Calculated properties

Within r2SCAN+rVV10, HfNbW2N4 [P3m1, no. 156] is found to have a formation energy of -0.82 eV per atom.

Ba2ZnO3 [Pnma] was studied in r2SCAN+D3(BJ)-ATM, where its formation energy equals -2.47 eV per atom.